According to HSE06 on r2SCAN geometries, the recoil ejection of HfBr from the surface of hydroxylated monoclinic HfO2(001), with 7.6 bridging OH per nm², then modified (OH replaced by Br: 0.9 per nm²) (HfBr launched as a whole along the outward normal, its Hf having 6 bonds to surface O and lying 2.44 Å below the outermost atom, 1.06 nm² surface cell, T = 0 K) (remark: not checked against measurements) has an unrelaxed binding energy of HfBr (cost of removal as a neutral unit, all atoms fixed) of 22.15 eV.
According to PBEsol on r2SCAN geometries, the recoil ejection of Si from the surface of Si(100)-(2×1) with one OH and one H on each dimer, all OH on the same side of the dimer row (Si given momentum along the outward surface normal, 4 Si-Si bonds to the rest of the surface, Δz = 3.26 Å below the highest atom, 1.18 nm² cell, 0 K) (remark: the same calculation in r2SCAN missed its lab check on differences between elements' cohesive energies) has an energy required to fully detach neutral Si without re-optimisation of any atomic positions of 9.13 eV.
At the r2SCAN+rVV10 on r2SCAN geometries level, the recoil ejection of CuCl from the surface of surface obtained by adding 9.1 Cl atoms per nm² to bare Cu(111) (whole CuCl group kicked away from the surface along its normal, ligands shared with neighbours included, 9 Cu-Cu, 2 Cu-Cl and 2 Cl-Cu surface bonds, Cu 1.60 Å below the topmost atom, 0.66 nm² slab cell at 0 K) (remark: the same calculation in r2SCAN missed its lab check on differences between elements' cohesive energies) shows an unrelaxed binding energy of CuCl (cost of removal as a neutral unit, all atoms fixed) of 4.70 eV.
At the r2SCAN+rVV10 on r2SCAN geometries level, the recoil ejection of OH from the surface of reconstructed variant of OH-bearing amorphous Al2O3 (COM kick to OH along the outward normal, 1 O-Al bond to slab, group's O at depth 0.41 Å from topmost atom, A_cell = 1.11 nm², T = 0 K) (remark: not checked against measurements; a learned potential made the glass) shows an unrelaxed binding energy of OH (cost of removal as a neutral unit, all atoms fixed) of 6.29 eV.